Simulation summary

Compound; System; Functional; Remark; Result
amorphous In-Ga-Zn oxide (In:Ga:Zn = 2:1:1); "O atom (bonded to 3 In and 1 Zn; to 2 In and 1 Zn without the defect; 3.15 Å from the defect) at interstitial H (charge -1; as H on metal; nearest metals In at 1.7 Å, In at 2.1 Å, Zn at 2.5 Å, In at 3.2 Å and In at 3.4 Å)"; HSE06 on r2SCAN geometries; "such values missed their lab check; a learned potential made the glass; usually not the lowest form at this charge; includes a lasting rearrangement of the glass"; NQCC C_Q for ¹⁷O 3.68 MHz
Co solute atom at the [1-10]-axis Σ3 symmetric tilt CSL boundary on the (111) plane of bcc W; preferred interstitial site, areal solute density 1/0.70 nm⁻²; r²SCAN; this method missed its lab check; segregation energy relative to a substitutional site in bulk W (negative = favorable segregation) -1.55 eV
gaseous GaMe2Ph; name: dimethyl(phenyl)gallium; binary-encounter-Bethe (BEB) theory on Hartree-Fock orbitals with an ωB97M-V threshold; not checked against measurements; "Maxwell-averaged electron ionisation rate coefficient ⟨σv⟩ at Te = 2 eV 7.1e-16 m³/s; Maxwell-averaged electron ionisation rate coefficient ⟨σv⟩ at Te = 3 eV 5.1e-15 m³/s; Maxwell-averaged electron ionisation rate coefficient ⟨σv⟩ at Te = 5 eV 3e-14 m³/s; Maxwell-averaged electron ionisation rate coefficient ⟨σv⟩ at Te = 10 eV 1.5e-13 m³/s"
rutile TiO2 with 2 Ti replaced by Al and 1 oxygen vacancy in a supercell of 8 formula units; lowest-energy arrangement considered, +1% biaxial epitaxial strain, (101) film, SG P1, axes as in ideal rutile; r2SCAN+rVV10; "not checked against measurements; undoped rutile TiO2 comes out much too soft; includes local shifts around the defects"; "average polar shift of Ti in the a direction 0.045 Å; b component of the average Ti polar displacement 0.044 Å; mean polar off-centring of titanium along the c axis 0.042 Å; ionic polarization P_ion (nominal charges) 13.8 μC cm⁻²"